Simulation summary

DFT-PBEsol run on Sr4In2N (space group I41/amd, no. 141) finished: formation energy = -0.56 eV per atom
DFT (LDA) run on C16H28N2O2Zn (space group C2, no. 5) (remark: doubtful: it includes the strain energy of another functional's geometry) finished: formation energy = -0.29 eV per atom
DFT-r2SCAN run on U2Mn (space group P6/mmm, no. 191) (remark: doubtful) finished: formation energy = -0.03 eV per atom
DFT-HSE06 run on mercuric molybdate (space group I41/a, no. 88) (remark: doubtful: it includes the strain energy of another functional's geometry) finished: formation energy = -1.34 eV per atom
DFT-r2SCAN run on ZrNb3Os (space group R3m) finished: formation energy = -0.19 eV per atom
rev-vdW-DF2 run on Ga6SeTe8 (space group P3m1) finished: formation energy = -0.19 eV per atom
DFT-r2SCAN run on ZnGaSbS (space group R3m, no. 160) finished: formation energy = -0.48 eV per atom
OFR2 run on TiFeIr6 (space group P-6m2, no. 187) (remark: not the ground state) finished: formation energy = -0.36 eV per atom
DFT-PBEsol run on Co3Ni7 (space group Amm2, no. 38) finished: formation energy = 0.00 eV per atom
SCAN run on PbCdSn2S4 (space group P2/m, no. 10) finished: formation energy = -0.49 eV per atom
DFT-HSE06 run on RhCu2Al4 (space group Cmmm, no. 65) finished: formation energy = -0.58 eV per atom
DFT-PBEsol run on TiWAs (space group P-62m, no. 189) finished: formation energy = -0.46 eV per atom
rVV10 run on CAtN (space group R3m) finished: formation energy = 0.40 eV per atom
DFT-PBEsol run on CoPtCuAl3 (space group Cmmm, no. 65) finished: formation energy = -0.61 eV per atom
MACE-MPA-0 (machine-learned potential) run on Ni3InSn3 (space group Cm, no. 8) finished: formation energy = -0.21 eV per atom
DFT-r2SCAN run on Y2OsPt3Si4 (space group P-4m2, no. 115) finished: formation energy = -1.12 eV per atom